At the HSEsol level, HfTe₂ (C2/m, #12) shows an average DOS within approximately ±0.4 eV of the Fermi level of 0.142 states/eV per atom.